compound & space group & system & theory & remark & result \\
\hline
ordered PbS0.5Te0.5 & Cm & - & PET-OMat-S (machine-learned potential) & - & atomic volume 31 Å3/atom \\
Hf-V-In compound Hf2VIn & P4/mmm & - & HSE06 & doubtful: it includes the strain energy of another functional's geometry & formation energy from the elements -0.1 eV per atom \\
ordered In0.5Ga0.5Te & P3m1 & - & r2SCAN+D3(BJ) & - & calculated lowest direct bandgap 0.617 eV \\
ordered Si0.375Ge0.625O2 & P1 & at 6 GPa & r2SCAN & - & lattice constant a 7.063 Å; unit-cell parameter b 7.129 Å; lattice constant c 7.234 Å; calculated density 4.149 g/cc; average distance from each atom to its closest neighbor 1.650 Å; shortest Si nearest-neighbour distance 1.590 Å \\